First-principles data

## LaBiSc2O6 [P4/mmm]
DFT-PBEsol results
cell volume per atom: 13 Å³/atom

## wurtzite GaN [P63mc], at 5 GPa
DFT-PBE results
a-axis length: 3.190 Å
cell length c: 5.196 Å
crystallographic density D_x: 6.074 g/cm³
⟨d_NN⟩: 1.950 Å
minimum first-shell distance around N: 1.950 Å
first-shell N bond distance (max.): 1.957 Å
experiment: GaN (P63mc) at ambient pressure: density = 6.095 g/cm³; GaN (hexagonal, P63mc) at ambient pressure: a = 3.19, c = 5.19 Å

## Sb2Te3 [#166], -2% (0001) biaxial strain
r2SCAN+D3(BJ) results
strain energy: 6.581 meV/atom
avg. in-plane stress (+ = tension): -1.634 GPa

## RuNi3Ge3Si [Pm], +2.4% biaxial strain in the (001) plane
DFT-PBEsol results
first-shell Ni bond distance (max.): 2.938 Å
strain along the (001) plane normal: -2.242 %

## WTiN2 [#156], keeping the WMoN2 lattice
DFT (LDA) results
calculated energy gap: 0.0 eV

## PbSi4C3Ge2 [#160]
rev-vdW-DF2 results
cell volume per atom: 15 Å³/atom

## Ir3Ni3GeSi2 [#174], -0.75% (0001) biaxial strain
DFT-PBE results
strain along the (0001) plane normal: 0.894 %

## GaAl2B3N6 [#8], -3% [100] uniaxial strain
DFT-PBEsol results
cell volume per atom: 8 Å³/atom